AlMe2Cl adsorbed on θ-TaN(0001), with a full layer of NH in the places of the next N, molecular adsorption, coverage 1.12 nm⁻² / vdW-DF2 (remark: an idealized termination) / d$_{min}$(Al_ads-N_surf) 2.06 angstrom
AlMe2(OiPr) adsorbed on β-Si3N4(0001) with 6.0 NH2 and 6.0 NH per nm², molecular adsorption, coverage 0.67 nm⁻² / r²SCAN+rVV10 / d$_{min}$(Al_ads-N_surf) 1.99 angstrom / length of the shortest N-H···O H-bond, measured from the surface H atom to the acceptor 2.01 angstrom / largest adsorption-induced change in Al-O bond length 0.072 angstrom / largest adsorption-induced change in Al-C bond length 0.037 angstrom